Simulation summary

Task: estimate the PBEsol (partly with r2SCAN force constants) + T-matrix and Boltzmann transport result for a Be atom occupying a Ga lattice site (Be$_{Ga}$) in monoclinic Ga$_{2}$O$_{3}$ (Ga_tet site, -1 charge state, n$_{def}$ = 1×10²⁰ cm⁻³, scattering by free carriers not included, isotropic average) (remark: the same calculation in r2SCAN missed its lab check on dopants that give free carriers; the defect's scattering is probably a little low; the change in the bonds probably reaches beyond the atoms calculated).
Answer: lattice thermal conductivity at 300 K with defect scattering from force-constant changes only 15.8 W m-1 K-1

Task: estimate the r2SCAN+rVV10 result for a short-circuited metal-insulator-metal stack (metal: Rh(111), insulator: wurtzite AlN(0001)) (8 cation planes thick, fcc Rh strained to fit the film, abrupt single-domain model, at the interface that the polarization points away from) (remark: not checked against measurements).
Answer: interlayer spacing between the last cation layer of the film and the first electrode layer 2.58 Å, interface-plane rumpling on the electrode side 0.10 Å, net charge of the nearer electrode half by Bader partitioning, normalised to interface area 2.13 e/nm², Bader atomic charge averaged over the film's outermost N atoms -2.02 e and furthest extent of the film's nitrogen beyond its last cation layer towards the electrode 0.55 Å

Task: estimate the TASK result for a Si dangling bond (backed by three Si, a model of the Pb1 centre) with added SH near the interface of interface between Si$_{4}$O$_{5}$N$_{2}$ and Si(001) (located in Si, interface 2 at a distance of 1.1 Å) (remark: one site in one model; one charge is only metastable; a lower structure may be missing; the passivant also bonds to other atoms; the same calculation in HSE06 missed its lab check).
Answer: energy of the +2/+1 charge transition level above the valence-band maximum of silicon -0.59 eV

Task: estimate the r2SCAN with semicore states result for a Ga atom (bonded to 4 O at 1.81 to 1.89 Å) (the 2nd highest in coupling of 3 such) in a-InGaZnO$_{4}$ at a low density of 5.24 g/cm³ (pristine structure from quench run 1) (remark: such values missed their lab check; a learned potential made the glass).
Answer: C_Q (e²qQ/h) of ⁷¹Ga 14.8 MHz

Task: estimate the ωB97M-V/C-PCM//B3LYP-D4 result for H$_{3}$PO$_{4}$-mediated Si–O bond scission in the SiO$_{2}$ model cluster Si(OSiH$_{3}$)$_{2}$F-OSiH$_{3}$ in water (3 added explicit waters, c(etchant) = 1 mol/L, along the associative path) (remark: this method missed its lab check; the change with temperature is unreliable).
Answer: log10 of the pseudo-first-order Eyring rate constant per bond in s⁻¹ at 80 °C and 1 mol/L etchant 1.7 and log10 of the pseudo-first-order Eyring rate constant per bond in s⁻¹ at 160 °C and 1 mol/L etchant 1.6

Task: estimate the r2SCAN+rVV10//rev-vdW-DF2 result for the reaction SiHCl* → SiH* + Cl* on Si-terminated Mo5Si3(110) (remark: the same calculation in rev-vdW-DF2 missed its lab check).
Answer: barrier height from the adsorbed reactant to the transition state 0.87 eV

Q: What does optB88-vdW//rev-vdW-DF2 give for the (111) facet of Mo$_{3}$Si in Pm$\bar{3}$n, no. 223 (outer planes as cut: Mo3/Si/Mo3/Si at depths of 0.0/0.7/1.4/2.1 Å) (remark: not checked against measurements)?
A: The γ$_{surf}$ (at mid-range chemical potentials) is 3.20 J m⁻².

Q: What does PBE0-D3(BJ) give for gaseous IrBr2 (remark: spin-orbit coupling is treated only roughly)?
A: The μ is 0.00 D, the E$_{HOMO}$ is -7.74 eV, the theoretical HOMO–LUMO gap is 3.27 eV, the zero-point vibrational energy is 3.9 kJ/mol, the S°(298 K) is 311 J/(mol K) and the harmonic frequency of the strongest IR band is 308 1/cm.